Simulation summary

At the harmonic transition-state theory on RPBE//rev-vdW-DF2 level, the surface reaction SiHI* → SiI* + H* on the Si-terminated PtSi(011) surface (axes b < a < c) shows a log10 of the forward rate constant in s⁻¹ (200 °C) of 8.6, a log10 of the forward rate constant in s⁻¹ (300 °C) of 9.4, a log10 of the forward rate constant in s⁻¹ (400 °C) of 9.9 and a log10 of the backward rate constant in s⁻¹ (300 °C, per site at unit coverages) of 4.9.
At the HSE06-D3//r²SCAN+rVV10 level, SiF₂ adsorbed on the clean m-HfO₂(-111) surface (intact molecule, surface coverage 0.76 nm^-2) (remark: not checked against measurements; a bond of the surface opens) shows an adsorption energy (negative if bound) of -0.32 eV.
According to r²SCAN, a Zn atom (bonded to 4 O; 3.65 Å from the defect) at interstitial H (charge -1; as a hydroxyl; nearest metals Zn at 2.4 Å, Ga at 2.4 Å, Ga at 2.5 Å, In at 2.7 Å and Zn at 2.7 Å) in non-crystalline InGaZnO₄ formed by cooling at 270 kelvin per picosecond (remark: such values missed their lab check; a learned potential made the glass; the structure isn't a minimum in HSE06; it may ionize in a larger cell; metals trap two of the electrons, and in HSE06 such forms are almost never as stable as charge +1) has a quadrupole coupling C_Q of ⁶⁷Zn of 21.4 MHz and a field-gradient asymmetry η of 0.52.
At the transition-state theory on optB88-vdW//r²SCAN+rVV10 (no better than guessing on published processes) level, the initial uptake of bis(ethylcyclopentadienyl)ruthenium after the inhibitor 1,3-dimethylimidazol-2-ylidene (100 Pa; a full layer wherever it stays) on bare Cu(111) vs. methylated a-SiO₂ as a SiOCH model (2.8 nm⁻² Si-CH₃, 1.4 nm⁻² OH) (precursor pressure at the surface 10 Pa) (remark: r2SCAN+rVV10 missed its lab check on sticking probabilities; first steps on ideal surfaces, not a film's selectivity; one patch of a glass that a learned potential made; the slab may have a lower form; this approach missed its lab check on selectivity; uptake on Cu(111) is rough; uptake on SiOCH may be too high) shows a log10 of the uptake rate on Cu(111) over that on SiOCH (250 °C) of -6.4 and a log10 of the uptake rate on Cu(111) over that on SiOCH (350 °C) of -6.1.
According to r²SCAN, a strontium-for-hafnium substitution in ordered Hf₀.₅Zr₀.₅O₂ (Pc) (ordered phase of the alloy, minimum-energy defect configuration at each q) (remark: not checked against measurements) has a transition level above valence band (0/-2) of 0.36 eV, a pressure coefficient of the transition level's height above the valence band (0/-2) of 1 meV/GPa and a pressure coefficient of the transition level's depth below the conduction band (0/-2) of 12 meV/GPa.
According to r²SCAN with semicore states, an O atom (bonded to 1 In, 1 Ga and 1 Zn at 1.83 to 2.08 Å) in amorphous In-Ga-Zn oxide (In:Ga:Zn = 1:3:2) (defect-free, quenched sample 4) (remark: such values missed their lab check; a learned potential made the glass) has a quadrupole coupling C_Q of ¹⁷O of 4.35 MHz.
At the optB88-vdW//rev-vdW-DF2 level, the dissociation of adsorbed Nb(CH₃) into adsorbed Nb and adsorbed CH₃ on the Si-terminated NbSi₂(10-12) surface (remark: this method puts whole depositions too far uphill; the surface itself rearranges) shows a reaction energy (each species adsorbed separately) of -0.07 eV.
According to transition-state theory on r²SCAN+rVV10, the reaction [C4H9O3P]H* + Hf(NMe2)4 → [C4H9O3P]Hf(NMe2)3* + HNMe2 (Hf(NMe2)4 = tetrakis(dimethylamido)hafnium) at a full inhibitor layer of butylphosphonic acid (bound by BuPO3H2 + OH* → PC4H10O3* + H2O; 0.7 per nm²) on model SiOCH: methylated a-SiO₂, 2.8 Si-CH₃ nm⁻², 1.4 OH nm⁻² (1.45 nm² periodic slab, gas held at 10 Pa) (remark: not checked against measurements; one patch of a glass that a learned potential made; the slab may have a lower form; with estimated vibrations) has a Arrhenius activation energy of desorption of the gaseous product (250 °C) of 0.73 eV, a log10 of the prefactor of desorption of the gaseous product in s⁻¹ (250 °C) of 17.7 and a log10 of the rate constant of desorption of the gaseous product in s⁻¹ (250 °C) of 10.7.